Simulation summary

compound, space group, theory, band gap with spin-orbit coupling in r2SCAN [eV]
K5Nb(CN)8, "I-4, no. 82", r2SCAN with spin-orbit coupling, 1.95
Hf3N3SeCl, R-3m, r2SCAN with spin-orbit coupling, 1.15
ordered CsMg0.5Cd0.5Br3, "Fm-3m, no. 225", r2SCAN with spin-orbit coupling, 2.23
double perovskite Cs2NaLuCl6, -, r2SCAN with spin-orbit coupling, 5.90